First-principles data

| compound | symmetry | system | method | remark | result |
|---|---|---|---|---|---|
| ordered Fe2Sb0.5As0.5 | No. 99 | - | DFT (PBEsol) | - | lattice constant a 3.732 Å; lattice constant c 5.858 Å |
| (11-20) InBP2 surface | No. 160 | 7.4 Å film | revPBE | - | ionization potential 4.90 eV |
| Mo2SeS3 | - | sheet | SevenNet-l3i5 (machine-learned potential) | doubtful: the cell and its end members may not have kept one structure | energy of mixing from MoS2 and MoSe2 as such sheets 8.992 meV/atom |
| MgCdSSe | P3m1 | - | DFT (PBE) | - | highest zone-centre vibration of the computed cell 320.8 cm⁻¹ |
| (1 0 0) ordered RuGe0.5Si0.5 surface | No. 4 | 9.6 Å film | DFT (PBE) | - | mean distance to the nearest neighbour 2.449 Å; distance between the film's outermost nuclei 8.155 Å; shortest distance between two atoms 2.392 Å |
| ordered Si0.5Sn0.5 | No. 216 | neutral interstitial Li (Li_{i}), 32-atom cell | DFT (PBEsol) | - | theoretical widest gap near the Fermi level 0.450 eV; theoretical gap between filled and empty levels 0.000 eV |
| Sc2Ga2SiO8 | No. 12 | neutral interstitial Li (Li_{i}), 39-atom cell | r2SCAN meta-GGA | doubtful | net spin moment of the cell 0.346 μB; largest spin moment on one atom 0.047 μB |
| CdI2-type MgCl2 | - | 2D sheet, 4 layers | PBE0@PBE | - | ionization potential 9.43 eV |